{"compound": "(100)-oriented NaAcPb2S4 surface", "space_group": "I4/mmm, No. 139", "system": "14.8 Å film", "method": "HSEsol", "calculated lowest direct band-gap energy E_dir [eV]": 1.581}
{"compound": "Ru4Si3Ge3", "space_group": "C222, No. 21", "method": "r²SCAN", "ΔH_f [eV per atom]": -0.44}
{"compound": "SrYBS4", "space_group": "P21/m, No. 11", "system": "germanium-for-boron substitution (Ge_B), 1 in 4", "method": "LDA", "calculated largest gap near E_F [eV]": 1.412, "calculated electronic gap between occupied and empty levels [eV]": 0.000}
{"compound": "Pd2AgSn", "space_group": "Fm-3m, No. 225", "method": "OFR2", "remark": "doubtful: it includes the strain energy of another functional's geometry", "ΔH_f [eV per atom]": -0.37}
{"compound": "Ru3IrCu2Al6", "space_group": "P4mm, No. 99", "system": "neutral antisite copper on the iridium sublattice (Cu_Ir), 48-atom cell, from the pure elements", "method": "GGA-PBEsol", "formation energy [eV]": 1.43}
{"compound": "TiZrCN", "space_group": "R3m, No. 160", "system": "neutral antisite titanium on the zirconium sublattice (Ti_Zr), 28-atom cell", "method": "r²SCAN", "electronic density of states near the Fermi level (within about 0.4 eV) [states/eV per atom]": 0.299}
{"compound": "Ta3In", "space_group": "Pm-3n, No. 223", "system": "neutral antisite indium on the tantalum sublattice (In_Ta), 32-atom cell", "method": "rev-vdW-DF2", "electronic density of states near the Fermi level (within about 0.4 eV) [states/eV per atom]": 1.018}
{"compound": "Ba3Hf2BiO9", "space_group": "P-3, No. 147", "method": "GGA-PBEsol", "unit-cell edge length a [Å]": 5.976, "lattice parameter c [Å]": 7.333}